Computed values

| compound | space group | case | method | remark | result | experiment |
|---|---|---|---|---|---|---|
| B2 PtAl | Pm-3m | (110) surface, 15.3 Å film | WC | - | density of electronic states g(E) within roughly 0.2 eV on either side of the Fermi level 0.372 states/eV per atom | - |
| orthorhombic PbSe (lead selenide) | Cmcm, No. 63 | - | LDA (VWN) | - | calculated E_gap 0.64 eV | PbSe (cubic, Fm-3m): band gap = 0.27 eV (300 K) |
| rhombohedral boron carbide | R-3m, No. 166 | neutral B vacancy defect (next to 6 B), carbon-rich, 30 atoms/cell | r²SCAN | doubtful: it includes the strain energy of another functional's geometry | E_form 5.20 eV | - |
| tetragonal MgHfN2 | I-42d, No. 122 | (110) surface, t_film = 6.9 Å | HSE06@PBE | - | calculated E_gap 2.23 eV | - |
| monoclinic BaPbGe2 | C2/m, No. 12 | - | PET-OMAD-S (machine-learned potential) | - | G_Hill 15.57 GPa; VRH Young's modulus 40.99 GPa; highest zone-center phonon frequency of the computed cell 179.6 cm⁻¹; Poisson's ratio from the Hill-averaged bulk and shear moduli 0.316; longitudinal acoustic velocity (polycrystalline average) 2.796 km/s; polycrystalline transverse sound velocity 1.449 km/s | - |
| monoclinic TiIrO4 | P21/c, No. 14 | (010) surface, t_film = 7.3 Å | GGA-PBEsol | - | work function 6.08 eV | - |
| monoclinic WMo | C2/m, No. 12 | (100) surface, t_film = 4.4 Å | vdW-DF-cx | doubtful: it includes the strain energy of another functional's geometry | surface energy per unit area 3.50 J m⁻² | - |
| monoclinic GeSi2N4 | Pm, No. 6 | - | LDA | - | ΔH_f -1.10 eV per atom | - |
| Fe5Ni | Cmmm | (100) surface, 6.0 Å film | GGA-PBE | - | work function 4.75 eV | - |
| monoclinic ZrW2TiC4 | C2/m, No. 12 | (010) surface, t_film = 4.7 Å | PET-OMAD-S (machine-learned potential) | - | surface energy per unit area 3.28 J m⁻² | - |
| trigonal InAl2Sb3 | P3m1, No. 156 | (11-20) surface, t_film = 8.9 Å | PET-MAD-S 1.6 (machine-learned potential) | - | surface energy per unit area 0.57 J m⁻² | - |
| orthorhombic HfTaSi | Ima2, No. 46 | (010) surface, t_film = 12.6 Å | GGA-PBE | - | density of electronic states g(E) within roughly 0.2 eV on either side of the Fermi level 0.771 states/eV per atom | - |
| GeSi5N8 | Pm | neutral N interstitial, 28-atom cell | GGA-PBE | - | total spin moment per cell 1 μ_B; largest on-site spin moment 0.330 μ_B | - |
| tetragonal InB2P2As | I-4m2, No. 119 | neutral interstitial Li atom, simulation box of 30 atoms | GGA-PBE | - | density of electronic states g(E) within roughly 0.4 eV on either side of the Fermi level 0.142 states/eV per atom | - |
| orthorhombic Ba2Pb2Hf2ZrTiO12 | Fmmm, No. 69 | - | GGA-PBEsol | - | mean atomic volume 13.7 A^3/atom | - |
| Ni2Ge | Pnma | - | GGA-PBEsol | - | mean atomic volume 11.5 A^3/atom | - |
| Ta2W3CN4 | P-6m2 | S substituting for C, 1 in 4 | GGA-PBE | doubtful: it includes the strain energy of another functional's geometry | energy of substitution 0.86 eV | - |
| monoclinic LiPbOI | C2/m, No. 12 | (010) surface, t_film = 6.1 Å | r²SCAN+rVV10 | doubtful: it includes the strain energy of another functional's geometry | surface energy per unit area 0.35 J m⁻² | - |
| monoclinic Hf2ZrTiS8 | P2/m, No. 10 | 2D slab, 2 ML | vdW-DF-C09 | - | m_h* (harmonic average over directions) 0.221 m0 | - |
| 2H-tungsten ditelluride | - | 2D slab, 3 ML | LDA | - | calculated E_g (direct) 1.105 eV | - |
| orthorhombic Ti2GaAl | Pmmm, No. 47 | (110) surface, t_film = 6.9 Å | GGA-PBE | doubtful: it includes the strain energy of another functional's geometry | surface energy per unit area 1.61 J m⁻² | - |
| orthorhombic TiCu6Al | Pmm2, No. 25 | neutral Al-on-Ti antisite defect, 32-atom simulation cell, with respect to the elemental phases | GGA-PBEsol | - | E_form -0.57 eV | - |
| orthorhombic HfTaNbC3 | Imm2, No. 44 | (010) surface, t_film = 9.0 Å | GGA-PBEsol | - | work function 3.52 eV | - |
| CaGa2GeTe | P63mc | - | PET-MAD-S 1.6 (machine-learned potential) | - | ΔH_f -0.54 eV per atom | - |